monoclinic O2Si (C2/m, no. 12)
functional: r2SCAN
lattice constant a: 10.44 Å
cell parameter along the b axis: 15.10 Å
unit-cell parameter c: 8.944 Å
β (conventional cell): 105.5 deg

Hf2Mn3Fe (R-3m), neutral Hf-on-Fe antisite, 24-atom cell
functional: r2SCAN
spin polarisation near the Fermi level: 16.59 %
net μ_spin per cell: 19.36 μ_B
largest atomic spin magnetic moment: 2.113 μ_B

trigonal Ge4Ir (P3_121, no. 152)
functional: rev-vdW-DF2
near-Fermi-level density of states (DOS, window half-width ≈ 0.4 eV): 0.240 states/eV per atom

tetragonal Co4InMn2Zn (P4/mmm, no. 123)
functional: WC
theoretical VBM–CBM gap: 0.00 eV